First-principles data

compound	space group	case	method	remark	result
Ag$_{2}$Cr$_{3}$S$_{8}$Ta	R$\bar{3}$m	neutral $\mathrm{Cr_{Ag}}$ center, 28-atom cell, μ$_{i}$ = μ$_{i}$(pure element)	r²SCAN+rVV10	doubtful: it includes the strain energy of another functional's geometry	ΔE$_{f}$ -0.60 eV
Al$_{6}$NiZn$_{2}$	P$\bar{6}$2m	(10$\bar{1}$0) surface, film 11.9 angstroms in thickness	r²SCAN+rVV10	-	E$_{vac}$ − E$_{F}$ 4.54 eV
FeLaSi$_{2}$	Cmcm	(100) surface, film 10.3 angstroms in thickness	BEEF-vdW	-	total magnetic moment per atom 0.46 μ_B/atom
SnS2	I41/amd	Ru substituting for Sn, 1 in 8	AM05	doubtful: it includes the strain energy of another functional's geometry	ΔE$_{sub}$ 0.94 eV
BaMnIrAs2	I-4m2	-	SevenNet-0 (machine-learned potential)	not the ground state	formation energy per atom -0.63 eV atom⁻¹
MoRu$_{2}$Si$_{3}$Zr$_{3}$	Cm	-	PBEsol	-	electronic DOS in a window of about ±0.4 eV centered on the Fermi energy 0.386 states/eV per atom
F$_{4}$FeMg	C2/c	(001) surface, film 7.1 angstroms in thickness	PBEsol	-	total magnetic moment per atom 0.67 μ_B/atom
Ba$_{2}$Cu$_{3}$S$_{6}$V	C2/c	$\mathrm{P_{S}}$ center (4-fold site), sublattice concentration 1/12	HSE06	-	theoretical widest gap in the density of states around E$_{F}$ 1.145 eV; theoretical energy gap between occupied and unoccupied states 0.000 eV
CdLi$_{2}$S$_{3}$SiTe	Cm	-	PBEsol	-	atomic volume 22.2 Å^3/atom
C2N2H5Cl	Cmc21	sheet, 1 layer	rVV10	doubtful	E$_{vac}$ − E$_{VBM}$ 7.32 eV
Mn$_{2}$Rh$_{3}$Sb	P$\bar{3}$m1	(10$\bar{1}$0) surface, film 11.3 angstroms in thickness	HSEsol	doubtful: it includes the strain energy of another functional's geometry	E$_{surf}$ 1.99 J/m^2
KLi2VO4	I-42m	-	MACE-MPA-0+D3(BJ) (machine-learned potential)	-	atomic volume 12.6 Å^3/atom